Simulation summary

When SbNiCl6 (space group R-3) (at 3 GPa) is calculated with r²SCAN, the average volume per atom is 22 Å³/atom.
When Mo3Pt2Rh (space group No. 156) is calculated with HSE06, the near-Fermi-level density of states (DOS, window half-width ≈ 0.2 eV) is 0.683 states/eV per atom.
When HgSe2Te (space group No. 12) is calculated with r²SCAN+D3(BJ), the bulk modulus is 33 GPa.
When BaO6SnTiZr (space group No. 99) (under biaxial strain of -0.75% in the (001) plane) is calculated with r²SCAN, the electron effective mass is 0.88 m₀.
When AlIrMnNi (space group No. 47) is calculated with PET-OMat-S (machine-learned potential) (remark: doubtful: it relaxed to a cell whose proportions differ from the given one's by over 8%), the arithmetic mean of the Voigt and Reuss shear moduli is 60.71 GPa, the VRH Young's modulus is 164.5 GPa, the Poisson's ratio (Hill) is 0.355, the longitudinal sound velocity vl (polycrystalline) is 5.074 km s⁻¹, the shear sound speed (polycrystalline) is 2.407 km s⁻¹ and the Debye temperature derived from elastic moduli is 341.2 K.
We ran r²SCAN on Pd8Tl (space group No. 139) and found that its average volume per atom is 16 Å³/atom.
When B2CoFe (space group No. 1) is calculated with PBEsol, the E_form is -0.4 eV per atom.
When Ga7Pd3 (space group No. 229) is calculated with PBEsol (remark: doubtful), the near-Fermi-level density of states (DOS, window half-width ≈ 0.4 eV) is 0.274 states/eV per atom.
When Ti2AlC MAX phase (space group P63/mmc) is calculated with r²SCAN, the a-axis lattice constant is 3.055 Å, the c lattice constant is 13.72 Å, the density is 4.037 g/cm³, the average nearest-neighbor distance is 2.299 Å, the minimum distance from C to its nearest neighbors is 2.103 Å and the longest C–neighbour distance in the first coordination sphere is 2.103 Å. Experimentally, it has a = 3.04 Å (Cr2AlC type) and a density of 4 g/cm³ (polycrystal, 298 K).
When chalcopyrite silver aluminum sulfide (shear strain of +3% between the [110] and [001] directions) is calculated with HSE06, the average nearest-neighbor distance is 2.333 Å, the minimum distance from Ag to its nearest neighbors is 2.565 Å and the longest Ag–neighbour distance in the first coordination sphere is 2.590 Å.
We ran GLLB-SC on BeO (space group P42/mnm) (-2% uniaxial strain along [100]) and found that its harmonic mean of the directional hole effective masses is 3.680 m₀.
We ran r²SCAN on InPd2Pt3 (space group No. 70) (under biaxial strain of -3% in the (001) plane) and found that its near-Fermi-level density of states (DOS, window half-width ≈ 0.4 eV) is 0.791 states/eV per atom and its mean in-plane stress (negative in compression) is -7.168 GPa.
We ran HSE06 on Al5As3NP (space group No. 160) and found that its calculated minimum direct band gap is 0.583 eV.
When Ni3Ag2Ga (space group Cmmm) is calculated with PBEsol, the E_form is 0.0 eV per atom.
We ran PBEsol on Ag5Cu3 (space group No. 38) and found that its E_form is 0.1 eV per atom.
When Al6LaMn (space group No. 123) is calculated with PBEsol, the near-Fermi-level density of states (DOS, window half-width ≈ 0.2 eV) is 0.526 states/eV per atom, the spin polarization around the Fermi energy is -36.40 %, the maximum local spin moment is 2.291 Bohr magnetons, the magnetocrystalline anisotropy energy (positive for an easy axis) is -0.038 meV atom⁻¹, the magnetocrystalline anisotropy energy per unit volume (positive values favor an easy axis) is -0.324 MJ/m³ and the μ_orb of the most magnetic element is 0.030 Bohr magnetons.
We ran r²SCAN on Fe2NiO6Ti (space group No. 146) and found that its magnetic moment per atom is 0.8 μB/atom.
We ran SG4 on Ag8Ni (space group No. 139) (shear strain of +6.75% between the [001] and [100] directions) and found that its calculated energy gap is 0.0 eV.
When Fe2Ni2Pt3 (space group No. 8) (under biaxial strain of -1% in the (010) plane) is calculated with PBEsol, the average volume per atom is 13 Å³/atom.
We ran MS1 on CoFe2Sn (space group No. 216) (remark: doubtful: it includes the strain energy of another functional's geometry) and found that its E_form is -0.1 eV per atom.
We ran r²SCAN on Mg2Pb5S5Se2 (space group No. 8) (uniaxial strain ε = -1% along [010]) and found that its electron effective mass is 0.27 m₀.
We ran HSE06 on CoFe5GeMn (space group No. 10) (under biaxial strain of +3% in the (100) plane) and found that its magnetic moment per atom is 2.5 μB/atom.
When CuPd7 (space group No. 139) (constrained to the Ag7Cu lattice) is calculated with vdW-DF3-opt2, the near-Fermi-level density of states (DOS, window half-width ≈ 0.2 eV) is 1.872 states/eV per atom.
When Au4MgMnZn2 (space group No. 123) is calculated with r²SCAN, the E_form is -0.4 eV per atom.
We ran WC on LaPd2GeSb (space group P4/nmm) and found that its average volume per atom is 21 Å³/atom.
When B13P2 (space group No. 166) is calculated with r²SCAN, the average volume per atom is 9 Å³/atom.
We ran LDA on AuCaGa6 (space group No. 123) (remark: doubtful: the k-mesh, or the interpolation on it, may be too coarse) and found that its near-Fermi-level density of states (DOS, window half-width ≈ 0.2 eV) is 0.301 states/eV per atom.
We ran r²SCAN on Ge2NbSi4W2 (space group No. 42) (uniaxial strain ε = -0.75% along [010]) and found that its near-Fermi-level density of states (DOS, window half-width ≈ 0.2 eV) is 0.270 states/eV per atom, its energy difference ΔE with respect to the unstrained lattice is 1.104 meV atom⁻¹ and its axial stress under uniaxial loading (tensile positive) is -3.375 GPa.
We ran MACE-MPA-0 (machine-learned potential) on Al2BCNb4 (space group No. 149) and found that its E_form is -0.5 eV per atom.
We ran PBEsol on layered lithium niobite (ε = +3% along [1-100], all other strain components zero) and found that its harmonic mean of the directional hole effective masses is 0.602 m₀, its energy difference ΔE with respect to the unstrained lattice is 10.42 meV atom⁻¹ and its axial stress under uniaxial loading (tensile positive) is 12.05 GPa.
When MnSn2 (space group I4/mcm) is calculated with LDA, the magnetic moment per atom is 0.6 μB/atom.
We ran r²SCAN+D3(BJ) on SSeSn (space group No. 186) (under biaxial strain of +1% in the (0001) plane) (remark: without LO-TO splitting) and found that its highest-frequency Γ mode without LO–TO splitting is 324 cm^-1.